Computed values

formula  method  shear modulus [GPa]  Young's modulus [GPa]  measured
wurtzite LiBr  r²SCAN  7  19  LiBr (NaCl structure, Fm-3m): Young's modulus 37.67 GPa (polycrystal, 298 K, Voigt-Reuss-Hill average of single-crystal constants, from single-crystal elastic constants); LiBr (rock salt, Fm-3m): shear modulus 14.7 GPa (300 K, Hill average of single-crystal elastic constants, ultrasonic pulse)